Simulation summary

vacuum-separated Hf0.5Zr0.5O2 (101) slab containing 6 cation planes and constructed from the tetragonal structure (space group P42/nmc), hkl referred to a 3.6×3.6×5.2 Å cell, Hf/Zr alternating planes, clean surfaces, 2 Lu substituting Hf and 1 O vacancy per 45 Å², dopants in the topmost cation layer by r2SCAN on r2SCAN+rVV10 geometries (remark: the same calculation in r2SCAN+rVV10 missed its lab check; the doped film is only metastable; the doped film is only metastable with the dopants in the middle; includes a rearrangement of a face with the dopants in the middle) → Lu segregation energy relative to the film center, negative when favorable -0.423 eV per Lu